{"compound": "a-In-Ga-Zn-O (In:Ga:Zn = 5:1:6) containing an O_i defect", "system": "charge 0, as a peroxide ion, with O bonded to Ga at 1.88 Å, Zn at 1.98 Å, and O bonded to Zn at 1.98 Å, Zn at 2.01 Å", "method": "r2SCAN", "remark": "a learned potential made the glass", "r(O–O) [Å]": 1.501, "highest harmonic wavenumber of the defect with the host atoms frozen [cm⁻¹]": 845, "Bader charge averaged over those O atoms [e]": -0.71}
{"compound": "tetragonal BaTiO₃(001) thin film (space group P4mm) with platinum (001) top and bottom electrodes shorted together", "system": "16 cation planes thick, ending in TiO2 below and BaO above, fcc Pt strained to fit the film, abrupt single-domain model, polarized toward the top interface", "method": "PBEsol with a finer k-mesh on r²SCAN+rVV10 geometries", "remark": "the same calculation in HSE06 missed its lab check", "electron barrier Φ_e at the interface with negative bound polarization charge [eV]": 0.32, "electron injection barrier at the electrode to which the polarization points [eV]": 0.85, "p-type SBH (polarization away from the interface) [eV]": 1.52, "depth of the valence-band maximum below the electrode Fermi level (P toward the interface) [eV]": 0.99}
{"compound": "the gas-phase dissociation Ti(NHMe)(OMe)3⁺ → Ti(NHMe)(OMe)2⁺ + OCH3", "method": "ωB97M-V//ωB97X-D3(BJ)", "remark": "not checked against measurements", "ΔE_diss(0 K) [eV]": 2.85}
{"compound": "pristine Ru(0001)", "system": "reaction [C6H17N2Si]* + Ru(dmbd)(CO)3 → [C6H17N2Si]Ru(dmbd)(CO)2* + CO (Ru(dmbd)(CO)3 = tricarbonyl(2,3-dimethylbutadiene)ruthenium) at a full inhibitor layer of bis(dimethylamino)dimethylsilane (bound by SiMe2(NMe2)2 → SiC6H17N2* + ½ H2; 1.9 per nm²), at a gas pressure of 10 Pa, in a 1.57 nm² simulation cell", "method": "transition-state theory on r²SCAN+rVV10", "remark": "not checked against measurements; an unconfirmed saddle; with estimated vibrations", "log10 of the attempt frequency for reaction from the adsorbed state in s⁻¹ at 250 °C": 11.7, "common logarithm of the forward reaction rate coefficient (per second, from the adsorbed state) at 250 °C": -3.4}
{"compound": "hexagonal pentatitanium trisilicide", "space_group": "No. 193", "system": "vacancy on the Si sublattice", "method": "r2SCAN", "remark": "this method missed its lab check on diffusion in compounds; a lower path may exist; uses lower magnetic states in which it wasn't relaxed", "migration barrier in the basal plane [eV]": 4.19, "E_a for diffusion in the a–b plane, formation energy included, stoichiometric material at 300 °C [eV]": 6.33}
{"compound": "gas-phase dissociative electron attachment e⁻ + Ti(C5Me5)(OMe)2 → Ti(OMe)2⁻ + C5Me5", "method": "PBE0-D3(BJ)//ωB97X-D3(BJ)", "remark": "not checked against measurements", "0 K thermochemical threshold energy [eV]": 3.42}
{"compound": "hexagonal Al₅W", "space_group": "No. 182", "method": "r²SCAN + SOC + Boltzmann transport", "remark": "the same calculation in r2SCAN missed its lab check", "electron-phonon resistivity at 295 K along [100] [micro-ohm cm]": 9.57, "ρ_ph along the c axis at 295 K [micro-ohm cm]": 14.7, "average electrical resistivity over crystal directions at 295 K, phonon scattering only [micro-ohm cm]": 10.8}
{"compound": "gaseous ZrCl3(OtBu)", "method": "PBE0-D3(BJ)", "permanent electric dipole moment [D]": 4.04, "ε_HOMO [eV]": -8.95, "computed ΔE_HOMO-LUMO [eV]": 7.22, "ZPE correction to the electronic energy [kJ mol⁻¹]": 339.5, "S°_298 [J/(mol K)]": 493, "harmonic frequency of the mode with the highest IR intensity [cm⁻¹]": 1072}
{"compound": "bare Mo(110)", "system": "reaction [C5H7O2]* + Ru(EtCp)2 → EtCp* + [C5H7O2]Ru(EtCp)* (Ru(EtCp)2 = bis(ethylcyclopentadienyl)ruthenium) at a full inhibitor layer of acetylacetone (enol) (bound by Hacac → C5H7O2* + ½ H2; 3.3 per nm²), less one molecule per cell,, 1.54 nm² cell", "method": "r²SCAN+rVV10", "remark": "not checked against measurements; from a constrained structure, not a true saddle; the reference layer relaxed to a lower form", "apparent barrier (transition state vs. separated reactants) [eV]": 4.24, "E_a from the adsorbed state [eV]": 5.10}
{"compound": "hydroxylated monoclinic ZrO₂(1̄11) slab carrying 2.3 terminal OH groups, 2.3 bridging OH groups and 2.3 H₂O molecules per square nanometer", "system": "band of the O-H stretch of hydrogen-bonded OH bonded to two Zr (3 modes per cell), simulation cell of 1.3 nm²", "method": "r²SCAN+rVV10", "remark": "such values missed their lab check in r2SCAN+rVV10; rough for a hydrogen-bonded group", "anharmonicity-corrected wavenumber (Morse model) [cm⁻¹]": 3328}
{"compound": "α-cristobalite SiO2(101) with 4.9 NH2 per nm²", "system": "RuO4 adsorbed, 1.63 nm² cell, gas at 10 Pa", "method": "transition-state theory on HSE06-D3(BJ)//r²SCAN+rVV10", "remark": "not checked against measurements; the slab has a lower form; the surface is metastable, as it has a lower form", "log10 of the equilibrium site occupancy (fraction of sites) by the intact molecule at 250 °C, neglecting reactions": -8.0}
{"compound": "one Ga atom on suspended single-layer 1T-SnS₂ with a closest-spaced pair of V_S, one per face", "system": "adsorption site, 46-atom periodic sheet", "method": "r²SCAN+rVV10", "remark": "the spin state depends on the k-mesh", "highest occupied eigenvalue aligned to the electrostatic vacuum potential on the atom's side [eV]": -5.15, "E_LUMO vs. vacuum level on the side with the atom [eV]": -5.02}